Within scalar-relativistic r²SCAN, a two-atom system of uncharged Li and Ne in free space (spin treatment: unrestricted, state: lowest found) is found to have an expectation value of S² (0.6 Å apart) of 0.75, an expectation value of S² (0.7 Å apart) of 0.75, an expectation value of S² (0.8 Å apart) of 0.75, an expectation value of S² (0.9 Å apart) of 0.75, an expectation value of S² (1 Å apart) of 0.75 and an expectation value of S² (1.1 Å apart) of 0.75. a two-atom system of uncharged F and Sb in free space (spin treatment: unrestricted, state: lowest found) was studied in scalar-relativistic r²SCAN, where its expectation value of S² (0.2 Å apart) equals 0.00, its expectation value of S² (0.25 Å apart) equals 0.00, its expectation value of S² (0.3 Å apart) equals 0.00, its expectation value of S² (0.35 Å apart) equals 0.00, its expectation value of S² (0.4 Å apart) equals 0.00 and its expectation value of S² (0.45 Å apart) equals 0.00. Within scalar-relativistic r²SCAN, a two-atom system of uncharged Be and Y in free space (spin treatment: unrestricted, state: lowest found) is found to have an expectation value of S² (1.4 Å apart) of 0.84, an expectation value of S² (1.5 Å apart) of 0.90, an expectation value of S² (1.6 Å apart) of 0.92, an expectation value of S² (1.8 Å apart) of 0.88, an expectation value of S² (2 Å apart) of 3.82 and an expectation value of S² (2.2 Å apart) of 3.81. a two-atom system of uncharged Zn and Lu in free space (spin treatment: unrestricted, state: lowest found) was studied in scalar-relativistic r²SCAN, where its expectation value of S² (2.4 Å apart) equals 0.96, its expectation value of S² (2.6 Å apart) equals 0.93 and its expectation value of S² (2.8 Å apart) equals 0.92. Within scalar-relativistic r²SCAN, a two-atom system of uncharged Zn and Pb in free space (spin treatment: unrestricted, state: lowest found) is found to have an expectation value of S² (1.4 Å apart) of 2.01, an expectation value of S² (1.5 Å apart) of 2.01, an expectation value of S² (1.6 Å apart) of 2.01, an expectation value of S² (1.8 Å apart) of 2.01, an expectation value of S² (2 Å apart) of 2.01 and an expectation value of S² (2.2 Å apart) of 2.02. an isolated pair of neutral Li and Mg atoms (lowest electronic state found, spin-unrestricted) was studied in scalar-relativistic r²SCAN, where its expectation value of S² (1.2 Å apart) equals 0.81, its expectation value of S² (1.3 Å apart) equals 0.81, its expectation value of S² (1.4 Å apart) equals 0.81, its expectation value of S² (1.5 Å apart) equals 0.80, its expectation value of S² (1.6 Å apart) equals 0.80 and its expectation value of S² (1.8 Å apart) equals 0.79. Within scalar-relativistic r²SCAN, an isolated pair of neutral Se and Ta atoms (lowest electronic state found, spin-unrestricted) is found to have an expectation value of S² (0.35 Å apart) of 0.75, an expectation value of S² (0.4 Å apart) of 0.75, an expectation value of S² (0.45 Å apart) of 0.76, an expectation value of S² (0.5 Å apart) of 0.75, an expectation value of S² (0.6 Å apart) of 0.75 and an expectation value of S² (0.7 Å apart) of 0.75. Within scalar-relativistic r²SCAN, a two-atom system of uncharged Te and Ir in free space (spin treatment: unrestricted, state: lowest found) is found to have an expectation value of S² (1.5 Å apart) of 0.76, an expectation value of S² (1.6 Å apart) of 0.76, an expectation value of S² (1.8 Å apart) of 0.76, an expectation value of S² (2 Å apart) of 3.78 and an expectation value of S² (2.2 Å apart) of 3.79. a two-atom system of uncharged Si and Mo in free space (spin treatment: unrestricted, state: lowest found) was studied in scalar-relativistic r²SCAN, where its expectation value of S² (1.8 Å apart) equals 6.09, its expectation value of S² (2 Å apart) equals 6.25 and its expectation value of S² (2.2 Å apart) equals 6.65. Within scalar-relativistic r²SCAN, a two-atom system of uncharged Rb and Nb in free space (spin treatment: unrestricted, state: lowest found) is found to have an expectation value of S² (1.3 Å apart) of 6.01, an expectation value of S² (1.4 Å apart) of 6.02, an expectation value of S² (1.5 Å apart) of 6.02, an expectation value of S² (1.6 Å apart) of 6.02, an expectation value of S² (1.8 Å apart) of 6.04 and an expectation value of S² (2 Å apart) of 6.07. Within scalar-relativistic r²SCAN, a two-atom system of uncharged Sr and W in free space (spin treatment: unrestricted, state: lowest found) is found to have an expectation value of S² (0.35 Å apart) of 6.00, an expectation value of S² (0.4 Å apart) of 0.00, an expectation value of S² (0.45 Å apart) of 0.00, an expectation value of S² (0.5 Å apart) of 0.00, an expectation value of S² (0.6 Å apart) of 0.00 and an expectation value of S² (0.7 Å apart) of 0.00. Within scalar-relativistic r²SCAN, an isolated pair of neutral Ga and Br atoms (lowest electronic state found, spin-unrestricted) is found to have an expectation value of S² (2 Å apart) of 0.00. Within scalar-relativistic r²SCAN, an isolated pair of neutral Mg and Hg atoms (lowest electronic state found, spin-unrestricted) is found to have an expectation value of S² (0.6 Å apart) of 0.00, an expectation value of S² (0.7 Å apart) of 0.00, an expectation value of S² (0.8 Å apart) of 2.01, an expectation value of S² (0.9 Å apart) of 6.00, an expectation value of S² (1 Å apart) of 6.00 and an expectation value of S² (1.1 Å apart) of 2.31. a two-atom system of uncharged Mn and Nb in free space (spin treatment: unrestricted, state: lowest found) was studied in scalar-relativistic r²SCAN, where its expectation value of S² (0.25 Å apart) equals 0.00, its expectation value of S² (0.3 Å apart) equals 2.02, its expectation value of S² (0.35 Å apart) equals 2.02, its expectation value of S² (0.4 Å apart) equals 2.01, its expectation value of S² (0.45 Å apart) equals 2.06 and its expectation value of S² (0.5 Å apart) equals 2.18. a two-atom system of uncharged Si and Ca in free space (spin treatment: unrestricted, state: lowest found) was studied in scalar-relativistic r²SCAN, where its expectation value of S² (0.45 Å apart) equals 0.00, its expectation value of S² (0.5 Å apart) equals 0.00, its expectation value of S² (0.6 Å apart) equals 0.00, its expectation value of S² (0.7 Å apart) equals 0.00, its expectation value of S² (0.8 Å apart) equals 6.04 and its expectation value of S² (0.9 Å apart) equals 6.05. a two-atom system of uncharged C and Br in free space (spin treatment: unrestricted, state: lowest found) was studied in scalar-relativistic r²SCAN, where its expectation value of S² (1.5 Å apart) equals 0.76 and its expectation value of S² (1.6 Å apart) equals 0.76. a two-atom system of uncharged Se and Ba in free space (spin treatment: unrestricted, state: lowest found) was studied in scalar-relativistic r²SCAN, where its expectation value of S² (0.3 Å apart) equals 2.01, its expectation value of S² (0.35 Å apart) equals 2.01, its expectation value of S² (0.4 Å apart) equals 0.00, its expectation value of S² (0.45 Å apart) equals 0.00, its expectation value of S² (0.5 Å apart) equals 2.00 and its expectation value of S² (0.6 Å apart) equals 12.01. a two-atom system of uncharged O and Kr in free space (spin treatment: unrestricted, state: lowest found) was studied in scalar-relativistic r²SCAN, where its expectation value of S² (0.15 Å apart) equals 2.00, its expectation value of S² (0.2 Å apart) equals 2.00, its expectation value of S² (0.25 Å apart) equals 0.81, its expectation value of S² (0.3 Å apart) equals 0.00, its expectation value of S² (0.35 Å apart) equals 0.00 and its expectation value of S² (0.4 Å apart) equals 0.55. an isolated pair of neutral Sr and Nb atoms (lowest electronic state found, spin-unrestricted) was studied in scalar-relativistic r²SCAN, where its expectation value of S² (1.3 Å apart) equals 3.76, its expectation value of S² (1.4 Å apart) equals 3.76, its expectation value of S² (1.5 Å apart) equals 3.77, its expectation value of S² (1.6 Å apart) equals 3.77, its expectation value of S² (1.8 Å apart) equals 3.80 and its expectation value of S² (2 Å apart) equals 8.84. Within scalar-relativistic r²SCAN, a two-atom system of uncharged Na and Ru in free space (spin treatment: unrestricted, state: lowest found) is found to have an expectation value of S² (1.8 Å apart) of 3.84, an expectation value of S² (2 Å apart) of 3.84, an expectation value of S² (2.2 Å apart) of 3.84 and an expectation value of S² (2.4 Å apart) of 3.85. Within scalar-relativistic r²SCAN, an isolated pair of neutral N and Tl atoms (lowest electronic state found, spin-unrestricted) is found to have an expectation value of S² (0.2 Å apart) of 0.00, an expectation value of S² (0.25 Å apart) of 0.00, an expectation value of S² (0.3 Å apart) of 0.00, an expectation value of S² (0.35 Å apart) of 0.00, an expectation value of S² (0.4 Å apart) of 0.00 and an expectation value of S² (0.45 Å apart) of 0.00. a two-atom system of uncharged B and Se in free space (spin treatment: unrestricted, state: lowest found) was studied in scalar-relativistic r²SCAN, where its expectation value of S² (0.35 Å apart) equals 0.75, its expectation value of S² (0.4 Å apart) equals 0.75, its expectation value of S² (0.45 Å apart) equals 0.75, its expectation value of S² (0.5 Å apart) equals 0.75, its expectation value of S² (0.6 Å apart) equals 0.75 and its expectation value of S² (0.7 Å apart) equals 0.75. Within scalar-relativistic r²SCAN, a two-atom system of uncharged F and Mo in free space (spin treatment: unrestricted, state: lowest found) is found to have an expectation value of S² (1.1 Å apart) of 0.76, an expectation value of S² (1.2 Å apart) of 0.76, an expectation value of S² (1.3 Å apart) of 0.77, an expectation value of S² (1.4 Å apart) of 8.75, an expectation value of S² (1.5 Å apart) of 8.75 and an expectation value of S² (1.6 Å apart) of 8.76. a two-atom system of uncharged As and Nb in free space (spin treatment: unrestricted, state: lowest found) was studied in scalar-relativistic r²SCAN, where its expectation value of S² (2.2 Å apart) equals 2.20.